bare Cu(111), RuO4 adsorbed on a full inhibitor layer of 1,3-dimethylimidazol-2-ylidene (bound by IMe → C5H7N2* + ½ H2; 3.4 per nm²), 1.48 nm² cell by r2SCAN+rVV10 (remark: not checked against measurements; the inhibitors move aside, over an unknown barrier) => molecular adsorption energy (negative if bound) -3.42 eV
F⁻-assisted Si–O hydrolysis step in the aqueous etching of SiO2 (modeled by the Si(OH)F2-OSiH3 cluster), extra explicit waters: 3, etchant: 1 M, mechanism: associative by LC-ωPBE-D3(BJ)/SMD//B3LYP-D4 (remark: this method missed its lab check) => Gibbs energy barrier at 25 °C (largest rise from the reactants or any minimum reached first, even off the path) 57.9 kJ/mol, log10 of the Eyring rate per bond in s⁻¹ (25 °C, 1 mol/L of etchant) 2.6
the reaction RhCl(PF3)* → RhCl* + PF3* on Rh(111) precovered with 6.0 O per nm², 1.01 nm² cell by RPBE//rev-vdW-DF2 (remark: the barrier may be too high, as the path starts above the reactants' lowest state; the layer rearranges into a higher form than its reference, and a lower one may exist; the barrier may be too low, as DFT didn't follow the whole path) => activation barrier from the adsorbed reactant 1.23 eV, reverse activation barrier from the separately adsorbed products 1.48 eV, energy of the transition state less that on the clean surface, both relative to the gas 1.53 eV
α-cristobalite SiO2(101) with OSiMe3 and OH coverages of 2.4 and 2.4 nm⁻², Hf atom (bonded to 4 F, and to O of the surface) of intact adsorbed HfF4, adsorbate coverage of 0.61 per nm² by r2SCAN ΔSCF on r2SCAN+rVV10 geometries (remark: its lab check passed, but had no case like this; one of several forms of this termination; its calibration, in a metal, may not carry over; less sure for a transition metal in a compound) => core-level Hf 4f7/2 binding energy (from the vacuum level of the adsorbate-free surface, calibrated to one measured line) 23.04 eV